First-principles data

| compound | space group | theory | result |
|---|---|---|---|
| Ba16FeGe15Si16 | R3 | DFT-r2SCAN | volumetric mass density 4.93 g/cm³; ΔE vs. competing phases 74 meV per atom; cohesive energy (E_coh) 4.02 eV atom⁻¹ |
| La₂Mg₂GeO₇ | P4̄2₁m | DFT-r2SCAN | shear modulus 47 GPa; tensile modulus 124 GPa |